Simulation summary

Q: What does r²SCAN give for Y₄MgCu₃ in Pmmm?
A: The volume-specific absorption cross-section σ_abs/V of a small sphere in H₂O (400–700 nm) is 25 μm²/μm³ and the volume-specific absorption cross-section σ_abs/V of a small sphere in H₂O (700–1350 nm) is 8.1 μm²/μm³.

Task: estimate the r²SCAN result for La₄Mg₃Ni₂ in P2/m.
Answer: volume-specific absorption cross-section σ_abs/V of a small sphere in H₂O (400–700 nm) 22 μm²/μm³ and volume-specific absorption cross-section σ_abs/V of a small sphere in H₂O (700–1350 nm) 5.6 μm²/μm³

Q: What does r²SCAN give for Sr₃Au₄Zn₂In₂ in P3̄m1?
A: The volume-specific absorption cross-section σ_abs/V of a small sphere in H₂O (400–700 nm) is 22 μm²/μm³ and the volume-specific absorption cross-section σ_abs/V of a small sphere in H₂O (700–1350 nm) is 7.2 μm²/μm³.

Task: estimate the r²SCAN result for NbMnPt₆ in P4/mmm.
Answer: volume-specific absorption cross-section σ_abs/V of a small sphere in H₂O (400–700 nm) 8.0 μm²/μm³ and volume-specific absorption cross-section σ_abs/V of a small sphere in H₂O (700–1350 nm) 2.7 μm²/μm³

Task: estimate the r²SCAN result for Ta₄CuP in P4/mcc.
Answer: volume-specific absorption cross-section σ_abs/V of a small sphere in H₂O (400–700 nm) 11 μm²/μm³ and volume-specific absorption cross-section σ_abs/V of a small sphere in H₂O (700–1350 nm) 4.3 μm²/μm³

Q: What does r²SCAN give for MgPdAu4 in C2/m?
A: The volume-specific absorption cross-section σ_abs/V of a small sphere in H₂O (400–700 nm) is 24 μm²/μm³ and the volume-specific absorption cross-section σ_abs/V of a small sphere in H₂O (700–1350 nm) is 4.3 μm²/μm³.

Q: What does r²SCAN give for NiPd₂Sn₄ in R3̄m?
A: The volume-specific absorption cross-section σ_abs/V of a small sphere in H₂O (400–700 nm) is 13 μm²/μm³ and the volume-specific absorption cross-section σ_abs/V of a small sphere in H₂O (700–1350 nm) is 4.8 μm²/μm³.

Task: estimate the r²SCAN result for Ca₃Pt₄Cd₈ in Fm3̄m.
Answer: volume-specific absorption cross-section σ_abs/V of a small sphere in H₂O (400–700 nm) 29 μm²/μm³ and volume-specific absorption cross-section σ_abs/V of a small sphere in H₂O (700–1350 nm) 4.7 μm²/μm³

Task: estimate the r²SCAN result for VAu3 in P4/mmm.
Answer: volume-specific absorption cross-section σ_abs/V of a small sphere in H₂O (400–700 nm) 15 μm²/μm³ and volume-specific absorption cross-section σ_abs/V of a small sphere in H₂O (700–1350 nm) 4.6 μm²/μm³

Task: estimate the r²SCAN result for ScMoC₂ in P6₃/mmc.
Answer: volume-specific absorption cross-section σ_abs/V of a small sphere in H₂O (400–700 nm) 13 μm²/μm³ and volume-specific absorption cross-section σ_abs/V of a small sphere in H₂O (700–1350 nm) 6.5 μm²/μm³

Q: What does r²SCAN give for Fe₂PtCu in Cmmm?
A: The volume-specific absorption cross-section σ_abs/V of a small sphere in H₂O (400–700 nm) is 16 μm²/μm³ and the volume-specific absorption cross-section σ_abs/V of a small sphere in H₂O (700–1350 nm) is 5.0 μm²/μm³.

Q: What does r²SCAN give for Pt₃Ga₂Ge in P2₁/m?
A: The volume-specific absorption cross-section σ_abs/V of a small sphere in H₂O (400–700 nm) is 14 μm²/μm³ and the volume-specific absorption cross-section σ_abs/V of a small sphere in H₂O (700–1350 nm) is 4.7 μm²/μm³.

Task: estimate the r²SCAN result for V₅FeRu₄ in P4/mmm.
Answer: volume-specific absorption cross-section σ_abs/V of a small sphere in H₂O (400–700 nm) 7.4 μm²/μm³ and volume-specific absorption cross-section σ_abs/V of a small sphere in H₂O (700–1350 nm) 4.3 μm²/μm³

Task: estimate the r²SCAN result for Ca₄Mg₃In in R3̄m.
Answer: volume-specific absorption cross-section σ_abs/V of a small sphere in H₂O (400–700 nm) 29 μm²/μm³ and volume-specific absorption cross-section σ_abs/V of a small sphere in H₂O (700–1350 nm) 8.4 μm²/μm³

Q: What does r²SCAN give for MgPt2Cu in P4/mmm?
A: The volume-specific absorption cross-section σ_abs/V of a small sphere in H₂O (400–700 nm) is 17 μm²/μm³ and the volume-specific absorption cross-section σ_abs/V of a small sphere in H₂O (700–1350 nm) is 5.3 μm²/μm³.

Q: What does r²SCAN give for Mg₆PdSb₂ in P6̄2m?
A: The volume-specific absorption cross-section σ_abs/V of a small sphere in H₂O (400–700 nm) is 15 μm²/μm³ and the volume-specific absorption cross-section σ_abs/V of a small sphere in H₂O (700–1350 nm) is 6.5 μm²/μm³.

Q: What does r²SCAN give for Y3Zn2Ge4 in C2/m?
A: The volume-specific absorption cross-section σ_abs/V of a small sphere in H₂O (400–700 nm) is 12 μm²/μm³ and the volume-specific absorption cross-section σ_abs/V of a small sphere in H₂O (700–1350 nm) is 4.6 μm²/μm³.

Task: estimate the r²SCAN result for Zr₂Sn₃ in C2/m.
Answer: volume-specific absorption cross-section σ_abs/V of a small sphere in H₂O (400–700 nm) 10 μm²/μm³ and volume-specific absorption cross-section σ_abs/V of a small sphere in H₂O (700–1350 nm) 4.0 μm²/μm³

Task: estimate the r²SCAN result for Cu3AlTe4 in P-43m.
Answer: volume-specific absorption cross-section σ_abs/V of a small sphere in H₂O (400–700 nm) 5.6 μm²/μm³ and volume-specific absorption cross-section σ_abs/V of a small sphere in H₂O (700–1350 nm) 29 μm²/μm³

Task: estimate the r²SCAN result for HoRh2Ge2 in I4/mmm.
Answer: volume-specific absorption cross-section σ_abs/V of a small sphere in H₂O (400–700 nm) 20 μm²/μm³ and volume-specific absorption cross-section σ_abs/V of a small sphere in H₂O (700–1350 nm) 5.3 μm²/μm³

Task: estimate the r²SCAN result for white tin (Sn).
Answer: volume-specific absorption cross-section σ_abs/V of a small sphere in H₂O (400–700 nm) 5.5 μm²/μm³ and volume-specific absorption cross-section σ_abs/V of a small sphere in H₂O (700–1350 nm) 1.8 μm²/μm³

Task: estimate the r²SCAN result for Mg₄TaPd₅ in P4/mmm.
Answer: volume-specific absorption cross-section σ_abs/V of a small sphere in H₂O (400–700 nm) 25 μm²/μm³ and volume-specific absorption cross-section σ_abs/V of a small sphere in H₂O (700–1350 nm) 4.3 μm²/μm³

Task: estimate the r²SCAN result for cubic TiAl₃.
Answer: volume-specific absorption cross-section σ_abs/V of a small sphere in H₂O (400–700 nm) 13 μm²/μm³ and volume-specific absorption cross-section σ_abs/V of a small sphere in H₂O (700–1350 nm) 7.7 μm²/μm³

Task: estimate the r²SCAN result for YScAu in P6̄2m.
Answer: volume-specific absorption cross-section σ_abs/V of a small sphere in H₂O (400–700 nm) 21 μm²/μm³ and volume-specific absorption cross-section σ_abs/V of a small sphere in H₂O (700–1350 nm) 5.9 μm²/μm³

Q: What does r²SCAN give for ScPd₂Zn₁₀ in Fmmm?
A: The volume-specific absorption cross-section σ_abs/V of a small sphere in H₂O (400–700 nm) is 16 μm²/μm³ and the volume-specific absorption cross-section σ_abs/V of a small sphere in H₂O (700–1350 nm) is 3.5 μm²/μm³.

Q: What does r²SCAN give for Ti₂NbIr in Fm3̄m?
A: The volume-specific absorption cross-section σ_abs/V of a small sphere in H₂O (400–700 nm) is 11 μm²/μm³ and the volume-specific absorption cross-section σ_abs/V of a small sphere in H₂O (700–1350 nm) is 4.7 μm²/μm³.

Task: estimate the r²SCAN result for ScPd₈Bi₂ in Immm.
Answer: volume-specific absorption cross-section σ_abs/V of a small sphere in H₂O (400–700 nm) 16 μm²/μm³ and volume-specific absorption cross-section σ_abs/V of a small sphere in H₂O (700–1350 nm) 4.7 μm²/μm³

Q: What does r²SCAN give for MgAl₅ in P6̄m2?
A: The volume-specific absorption cross-section σ_abs/V of a small sphere in H₂O (400–700 nm) is 2.0 μm²/μm³ and the volume-specific absorption cross-section σ_abs/V of a small sphere in H₂O (700–1350 nm) is 0.60 μm²/μm³.

Task: estimate the r²SCAN result for NbMn₂Pt in P4/mmm.
Answer: volume-specific absorption cross-section σ_abs/V of a small sphere in H₂O (400–700 nm) 10 μm²/μm³ and volume-specific absorption cross-section σ_abs/V of a small sphere in H₂O (700–1350 nm) 3.2 μm²/μm³

Q: What does r²SCAN give for MgRh₄Ga₃ in Pmmm?
A: The volume-specific absorption cross-section σ_abs/V of a small sphere in H₂O (400–700 nm) is 16 μm²/μm³ and the volume-specific absorption cross-section σ_abs/V of a small sphere in H₂O (700–1350 nm) is 6.2 μm²/μm³.

Task: estimate the r²SCAN result for Sc2MgHfAs4 in P2/m.
Answer: volume-specific absorption cross-section σ_abs/V of a small sphere in H₂O (400–700 nm) 12 μm²/μm³ and volume-specific absorption cross-section σ_abs/V of a small sphere in H₂O (700–1350 nm) 3.2 μm²/μm³

Q: What does r²SCAN give for Ni₂VGa in Fm3̄m?
A: The volume-specific absorption cross-section σ_abs/V of a small sphere in H₂O (400–700 nm) is 7.6 μm²/μm³ and the volume-specific absorption cross-section σ_abs/V of a small sphere in H₂O (700–1350 nm) is 5.4 μm²/μm³.